Computed values

Task: estimate the optB88-vdW//rev-vdW-DF2 result for H2 adsorbed on Ru(0001) precovered with 1.3 (Cp) per nm² (1.59 nm² cell) (remark: the same calculation in rev-vdW-DF2 missed its lab check on clean surfaces; it may split as it lands; the clean surface's cell may differ in width).
Answer: adsorption energy penalty vs. the clean surface (positive = weaker binding) 0.05 eV